{"compound": "reaction H2* → 2 H* on Ru/Si-terminated CsCl-type RuSi(110) precovered with 8.2 Cl per nm²", "system": "A = 0.97 nm²", "method": "harmonic transition-state theory on r2SCAN+rVV10//rev-vdW-DF2", "remark": "the same calculation in rev-vdW-DF2 missed its lab check on clean surfaces' barriers; the layer rearranges into a higher form than its reference, and a lower one may exist; the layer has a lower arrangement that the search missed; the surface itself rearranges; the search may have missed a lower arrangement of the layer", "log10 k_fwd (s⁻¹) at 200 °C": 6.1, "log10 k_fwd (s⁻¹) at 300 °C": 7.2, "log10 k_fwd (s⁻¹) at 400 °C": 8.1}